* monoclinic ZrO2 (P21/c), N on O's site next to Sc on Zr's site, charge +1, spin 1/2, on the O site with 3 Zr at a mean 2.09 Å, about C1 symmetry, nucleus: Sc with 6 O at 2.06 to 2.27 Å and 1 N at 2.13 Å, part of the defect, 2.13 Å from the atom with the most spin: r2SCAN on HSE06 geometries (remark: transition-metal guests' couplings missed their lab check) scandium-45 isotropic hyperfine constant -9.04 MHz, anisotropic hyperfine constant b of ⁴⁵Sc (A∥ = a + 2b) 1.31 MHz